Compound, Space group, Case, Method, Remark, Result
hexagonal Ni3Sn, "P63/mmc, No. 194", "substitutional Ag impurity at the Sn site, 1 out of 6", r2SCAN, -, density of states within about 0.4 eV of the Fermi level 1.101 states/eV per atom
tetragonal Ba2ZrSnO6, "I4/mmm, No. 139", "substitutional H impurity at the O site, 1 out of 18", r2SCAN+D3(BJ), -, net spin moment of the cell 1 μB; largest spin moment on one atom 0.167 μB
cubic K3ReH6, "Fm-3m, No. 225", -, MACE-MPA-0 (machine-learned potential), -, volume 15.3 Å³ per atom
orthorhombic lanthanum manganite, -, "neutral La vacancy defect, 40-atom host supercell", optPBE-vdW, -, net spin moment of the cell 29 μB; largest spin moment on one atom 3.322 μB
CaCu9Cd2, -, "(100)-oriented slab, t ≈ 8 Å, outermost Cd atoms replaced with Hg", LDA, -, density of states within about 0.2 eV of the Fermi level 0.358 states/eV per atom
monoclinic RbAgHgSe2, "C2/m, No. 12", "(010) face, 6.6-Å-thick slab", PBEsol, -, electron affinity 3.25 eV
tetragonal Au5Ag4Zn, "P4/mmm, No. 123", "(110) face, 8.1-Å-thick slab", PBEsol, doubtful, density of states within about 0.2 eV of the Fermi level 0.284 states/eV per atom
orthorhombic MnCr2WO8, "Cmmm, No. 65", "(010) face, 9.6-Å-thick slab", HSE06, not the ground state; doubtful, electron affinity 6.31 eV
rhombohedral Ti2Pd2Sn, "R-3m, No. 166", "(0001) face, 4.7-Å-thick slab", r2SCAN+D3(BJ)-ATM, -, surface energy 1.96 J/m²
NiAs-type titanium monoselenide, -, "substitutional Sc impurity at the Ti site, 1 out of 18", PBEsol, -, substitution energy -0.69 eV
trigonal TaNbN2, "P-3m1, No. 164", "substitutional O impurity at the N site (next to 6 Ta), doped with 16.7% oxygen", r2SCAN, -, density of states within about 0.4 eV of the Fermi level 0.329 states/eV per atom
cubic Ca2Rh, "Fm-3m, No. 225", "substitutional Pt impurity at the Rh site, 1 out of 16", PBEsol, -, density of states within about 0.4 eV of the Fermi level 0.614 states/eV per atom
HfPo, P63/mmc, "(10-10) surface, 9.6 Å film", PBEsol, "doubtful: the cells may differ in a second way, such as a distortion that only some of them made, so their differences needn't come from the stated change", work function 3.67 eV
CoIn4, Pm-3m, -, rVV10, -, volume 25.6 Å³ per atom
CrRu3, P-6m2, "(11-20) surface, 8.0 Å film", vdW-DF-cx, -, density of states within about 0.2 eV of the Fermi level 1.177 states/eV per atom
GeS2, I-42d, "Ru substituting for Ge, 1 in 10", LDA, doubtful: it includes the strain energy of another functional's geometry, substitution energy 1.65 eV
Sc3ZrO6, P21/m, "Br substituting for O (site 2 of 6), 1 in 24", r2SCAN+D3(BJ), -, density of states within about 0.4 eV of the Fermi level 0.110 states/eV per atom
orthorhombic V2ReMoS8, "Pmm2, No. 25", "neutral Mo interstitial, 24-atom cell, μi = μi(pure element)", rVV10, -, formation energy 2.30 eV
monoclinic ScIn2AlN4, "P2/m, No. 10", -, r2SCAN+D3(BJ), -, theoretical widest gap near the Fermi level 1.474 eV; theoretical gap between filled and empty levels 1.474 eV
trigonal CsKNaP, "P-3m1, No. 164", "neutral K on the Na site, 32-atom cell, μi = μi(pure element)", mBEEF, doubtful: it includes the strain energy of another functional's geometry, formation energy 0.46 eV
Zr4ZnIn, C2/m, "(110) surface, 7.2 Å film", HSE06, doubtful: it includes the strain energy of another functional's geometry, surface energy 1.57 J/m²
famatinite Cu3SbS4, I-42m, "Re substituting for Cu (site 1 of 2), 1 in 12", PBEsol, -, density of states within about 0.4 eV of the Fermi level 0.371 states/eV per atom
orthorhombic Zr2AuB2, "Cmmm, No. 65", -, PBEsol, -, density of states within about 0.2 eV of the Fermi level 0.502 states/eV per atom; shear modulus (Hill average) 75.65 GPa; Young's modulus (Hill average) 198.3 GPa; Poisson's ratio (Hill average) 0.310; longitudinal speed of sound in a polycrystal 5.362 km/s; transverse speed of sound in a polycrystal 2.811 km/s
BaMgPF, P4/nmm, "neutral Mg vacancy, 64-atom cell", r2SCAN, -, net spin moment of the cell 2 μB; largest spin moment on one atom 0.259 μB
triclinic SrCa2CuF8, "P-1, No. 2", "neutral H interstitial defect, 36-atom host supercell", DD-r2SCANH, -, net spin moment of the cell 2 μB; largest spin moment on one atom 0.898 μB
Ti2Ru, Cmcm, "(010) surface, 13.2 Å film", vdW-DF-cx, -, theoretical band gap 0.00 eV
cubic V6AlSn, "Pm-3, No. 200", "substitutional In impurity at the Al site, 1 out of 4", PET-OMat-S (machine-learned potential), -, substitution energy 0.96 eV
rhombohedral cobalt(II) selenide (CoSe), "R3m, No. 160", -, PBEsol, -, density of states within about 0.4 eV of the Fermi level 0.831 states/eV per atom
tetragonal Zr2Ir, "I4/mcm, No. 140", "neutral Ir vacancy defect, 24-atom host supercell", PBEsol, -, density of states within about 0.4 eV of the Fermi level 1.221 states/eV per atom
monoclinic Ba5Mg, "C2/m, No. 12", "(110) face, 8.3-Å-thick slab", HSE06, -, density of states within about 0.2 eV of the Fermi level 1.239 states/eV per atom
tetragonal LaCr2Si2C, "P4/mmm, No. 123", "substitutional Mn impurity at the Cr site, 1 out of 8", SevenNet-l3i5 (machine-learned potential), -, substitution energy -0.19 eV
orthorhombic MgZr3, "Pmmn, No. 59", -, PET-OMAD-S (machine-learned potential), -, bulk modulus 80 GPa